Relaxed structures from a DFT study of the aqueous oxidation of the Si-H bond of SiH(OH)2-H by peracetic acid; 3 further explicit waters, multistep oxidation

They can include metastable forms and fragments. Learned potentials proposed many of the starting structures.

The reactants' complex (2 C, 14 H, 8 O and 1 Si atoms, singlet), relaxed in B3LYP-D4 in a continuum of water:
25
pbc="F F F"
O 0.644 2.203 -0.366
Si 1.022 1.877 1.208
O 0.95 0.275 1.566
H 2.395 2.404 1.379
O 0.131 -3.064 -0.432
O -0.676 -2.494 0.602
C -1.394 -1.422 0.199
C -2.268 -0.919 1.304
O -1.323 -0.963 -0.924
O 2.136 -1.377 -0.271
O -1.824 1.738 -1.261
O 1.941 0.51 -2.178
H -0.302 2.089 -0.668
H 0.063 2.525 2.13
H 1.436 -0.358 0.982
H 0.954 -2.478 -0.403
H -3.313 -1.141 1.036
H -2.029 -1.388 2.265
H -2.154 0.172 1.369
H 3.047 -1.691 -0.166
H 2.136 -0.748 -1.045
H -2.536 2.046 -0.68
H -1.812 0.76 -1.159
H 1.304 0.265 -2.866
H 1.474 1.176 -1.623

The products' complex (2 C, 14 H, 8 O and 1 Si atoms, singlet), relaxed in B3LYP-D4 in a continuum of water:
25
pbc="F F F"
O -0.893 2.857 0.683
Si -1.904 1.597 0.429
O -1.996 1.105 -1.131
H -0.665 0.397 1.968
O -1.408 0.282 1.303
O -0.887 -2.084 0.278
C -0.456 -2.092 -0.965
C -0.032 -3.441 -1.459
O -0.399 -1.069 -1.655
O 1.924 0.591 -1.445
O 0.691 0.661 2.882
O 1.707 2.112 0.788
H 0.085 2.687 0.695
H -3.243 2.056 0.824
H -1.412 0.35 -1.384
H 1.952 1.139 -2.244
H 0.863 -3.757 -0.898
H -0.823 -4.178 -1.259
H 0.197 -3.404 -2.531
H -1.111 -1.155 0.609
H 1.12 0.042 -1.547
H 1.228 1.144 2.209
H 1.177 -0.159 3.063
H 2.439 2.746 0.824
H 1.844 1.573 -0.037

An intermediate (2 C, 14 H, 8 O and 1 Si atoms, singlet), relaxed in B3LYP-D4 in a continuum of water:
25
pbc="F F F"
O 0.163 -0.059 0.577
Si -0.984 -0.231 -0.641
O -1.678 1.495 -0.249
H -2.31 -0.776 -0.274
O -0.573 -1.951 -1.061
O 0.642 -2.104 -1.826
C 1.728 -2.393 -1.085
C 2.895 -2.742 -1.959
O 1.733 -2.371 0.133
O -2.753 1.821 2.119
O -0.419 0.856 3.101
O 0.024 3.499 -0.556
H 0.728 -0.851 0.672
H -0.599 0.294 -1.967
H -2.142 1.623 0.642
H -3.493 1.216 2.282
H 2.73 -2.445 -3.002
H 3.798 -2.265 -1.555
H 3.031 -3.835 -1.913
H -1.988 1.448 2.631
H -1.041 2.262 -0.369
H -0.452 0.085 3.688
H -0.165 0.496 2.216
H 0.865 3.294 -0.116
H 0.26 3.631 -1.488

An intermediate (2 C, 14 H, 8 O and 1 Si atoms, singlet), relaxed in B3LYP-D4 in a continuum of water:
25
pbc="F F F"
O -0.121 1.537 -0.648
Si -1.707 1.128 -0.141
O -1.706 2.264 1.2
H -1.779 -0.016 0.803
O -1.92 -0.066 -1.576
O -1.198 -1.315 -1.43
C -0.02 -1.35 -2.068
C 0.579 -2.724 -2.029
O 0.482 -0.38 -2.612
O 0.242 1.99 3.005
O 1.593 -1.53 1.114
O 1.667 1.062 1.106
H 2.159 -1.908 0.421
H -2.815 1.801 -0.878
H -1.777 3.198 0.949
H -0.557 2.111 2.412
H 0.083 -3.368 -1.293
H 0.468 -3.169 -3.032
H 1.652 -2.64 -1.808
H 1 1.297 0.35
H -0.025 1.343 3.677
H 1.682 0.044 1.134
H 0.691 -1.783 0.858
H 1.187 1.39 1.961
H 0.14 1.083 -1.475
